Formula; Symmetry; System; Functional; Remark; Result
H-covered 4H-SiC(0001) with one adatom bound to each topmost Si; -; etch step (*C)3SiH + CF3(g) → (*C)3Si• + CHF3(g) (CF3• taking H), A_cell = 0.98 nm²; transition-state theory on HSE06-D3(BJ)//r2SCAN+rVV10; "this method missed its lab check on barriers; on the hexagonally stacked one of this polytype's two terraces; semilocal DFT tends to lower or remove radicals' barriers"; "log₁₀ of the barrier-crossing rate (s⁻¹ per free site) from the gas phase at 25 °C and 1 Torr 3.1; log₁₀ of the barrier-crossing rate (s⁻¹ per free site) from the gas phase at 250 °C and 1 Torr 2.9; log₁₀ of the barrier-crossing rate (s⁻¹ per free site) from the gas phase at 600 °C and 1 Torr 3.0; log10 of the rate constant in s⁻¹ for reaction from the adsorbed state at 25 °C 11.4; log10 of the rate constant in s⁻¹ for reaction from the adsorbed state at 250 °C 11.8"
reaction Ru(PhEt)(chd)* + O* → Ru(PhEt)* + cyclo[CH(O)CH2CH2CHCHCH]* on Ru(0001) precovered with 7.5 O per nm²; -; 1.59 nm² cell, PhEt: ethylbenzene, chd: 1,3-cyclohexadiene; r2SCAN+rVV10//rev-vdW-DF2; "the same calculation in rev-vdW-DF2 missed its lab check on clean surfaces' barriers; the clean surface's value is doubtful; only an estimate, as no saddle converged; the clean surface's cell may differ in width; it binds differently on the clean surface"; transition-state destabilization relative to the clean surface, both energies referenced to the gas (positive = less stable) 2.51 eV
Ba5Ga5Sn; No. 187; structure optimized with r2SCAN; HSE06 + Boltzmann transport with a constant mean free path; "the same calculation in r2SCAN missed its lab check; may not be converged"; "ordinary low-field Hall coefficient RH for B ∥ a at 295 K (negative for electrons) 15.2 ×10⁻¹⁰ m³/C; low-field ordinary Hall coefficient RH at 295 K for B ∥ c -2.77 ×10⁻¹⁰ m³/C; 295 K ordinary Hall coeff. (low field, avg. over directions, − for electrons, + for holes) 9.19 ×10⁻¹⁰ m³/C"
rock-salt titanium(IV) carbide; No. 225; interstitial F (F_i) diffusion, path: the lowest for long-range travel; RPBE; "a rival form or path lies close; not checked against measurements"; "migration volume (positive if pressure raises the barrier) 2.7 Å3; strain derivative of the migration barrier for biaxial strain in the (001) plane (tensile positive), minimum over orientations -221 meV/%; strain derivative of the migration barrier for biaxial strain in the (001) plane (tensile positive), maximum over orientations 20 meV/%; lower limit over orientations of the slope of hopping barrier versus tensile strain, uniaxial loading along [100] -89 meV/%; largest (most positive) strain coefficient of the migration energy among orientations, under uniaxial tension along [100] 105 meV/%"
gas-phase dissociative ionization e⁻ + Zn(NHMe) → Zn⁺ + NHMe + 2 e⁻; -; -; PBE0-D3(BJ)//ωB97X-D3(BJ); not checked against measurements; thermochemical threshold at 0 K 9.95 eV
amorphous HfO2 with 6.7 OH per nm²; -; "HfI4 adsorbed on a full inhibitor layer of butanethiol (bound by BuSH + OH* → C4H9S* + H2O; 3.3 per nm²), less one molecule per cell,, 1.19 nm² cell"; transition-state theory on optB88-vdW//r2SCAN+rVV10; "not checked against measurements; one patch of a glass that a learned potential made; with estimated vibrations"; "molecular desorption activation energy from the local Arrhenius slope at 250 °C 1.60 eV; 150 °C rate constant for desorption as the intact molecule, as log10(k/s⁻¹) -0.2; 250 °C rate constant for desorption as the intact molecule, as log10(k/s⁻¹) 3.5; 350 °C rate constant for desorption as the intact molecule, as log10(k/s⁻¹) 5.9"
gaseous TiCl3(PMe3); -; name: trichloro(trimethylphosphine)titanium; ωB97M-V//ωB97X-D3(BJ); not checked against measurements; ionization energy (adiabatic) 7.11 eV
bulk CoCl2 crystal; R-3m; etch reaction CoCl2(s) + C2H6(g) → CoCl(C2H5)(g) + HCl(g); ωB97M-V//r2SCAN+rVV10; "only r2SCAN+rVV10 has a lab check's verdict; another spin state is close in energy"; overall ΔE per removed atom 4.40 eV
bcc Mo(110) / about 10 Å of melt-quenched Ta / bcc Mo(110) junction; -; most stable of 2 small samples, stacking sequence given bottom to top, close-packed rows aligned; r2SCAN + Landauer transport; "this method missed its lab check on sharp joins of pure metals; a learned potential made the glass; the film has at least partly crystallized"; "areal resistance 1.38 fΩ m²; average reflection probability R 61.5 %; Landauer conductance divided by cross-sectional area 0.4456 ×10¹⁵ S/m²"
a-In-Zn-O (cation ratio In:Zn = 1:5); -; "Zn atom (bonded to 4 O; 2.53 Å from the defect) at interstitial H (charge +1; as a hydroxyl; nearest metals Zn at 2.4 Å, Zn at 2.5 Å, Zn at 2.5 Å, Zn at 2.6 Å and Zn at 2.7 Å)"; LAK on r2SCAN geometries; "such values missed their lab check; a learned potential made the glass; includes a lasting rearrangement of the glass"; ⁶⁷Zn quadrupole coupling constant (C_Q) -20.3 MHz
zinc monoxide; -; F-Cu pair (FO–CuZn), charge +1, spin 1/2, about Cs symmetry, nucleus: F with 3 Zn at 2.10 to 2.12 Å, part of the defect, 2.48 Å from the atom with the most spin; r2SCAN on HSE06 geometries; in a test radical the isotropic part was over 25% off the all-electron value; "Fermi contact hyperfine constant for ¹⁹F -23.3 MHz; anisotropic ¹⁹F hyperfine constant b (A∥ = a + 2b) 2.50 MHz"
gas-phase dissociation Mo(EtCp)H2⁺ (rearranged) → Mo(EtCp)H + H⁺; -; -; ωB97M-V//ωB97X-D3(BJ); "not checked against measurements; a ground state's spin is unsure"; ΔE_diss(0 K) 9.92 eV
Sn-alloyed anatase TiO2 with 6 Sn on the Ti sublattice per 8 formula units; -; one special quasirandom structure, stress-free, space group C2/m, axes of the ideal anatase cell ordered a ≤ b; PBEsol on r2SCAN+rVV10 geometries; not checked against measurements; "mean Born dynamical charge of oxygen in the a direction -2.30 e; mean Born effective charge Z*bb of O -2.30 e; avg. O Born effective charge (BEC, cc component) -2.22 e"
W; Pm-3n; O trapped at a vacancy, the lowest of the inequivalent W sites, O next to 4 W, including the vacancy's formation, O taken from H2O with release of H2; r2SCAN; not checked against measurements; "solution energy E_sol excluding zero-point energy 4.17 eV; ZPE-corrected solution energy 3.94 eV"
Ru_Sc at the Σ5 (310)[001] STGB in L1₂ Al3Sc; -; area per solute atom of 1.06 nm²; r2SCAN; "not checked against measurements; the solute relaxes over 1 Å off that site"; E_seg,min (from a substitutional site in bulk Al3Sc, negative if bound) -1.08 eV
GaN (P63mc) with Mg on 6.25% of the Ga sites (2.7×10²¹ cm⁻³); -; periodic array of neutral dopants, at the undoped r2SCAN lattice, no spin-orbit coupling; LAK on r2SCAN geometries; not checked against measurements; "unfolded spectral weight at the Fermi wave vector kF 68 %; Mg band character at EF 1.9 %; projection of the pristine host band onto the atom the dopant replaces, at the Fermi surface 1.5 %"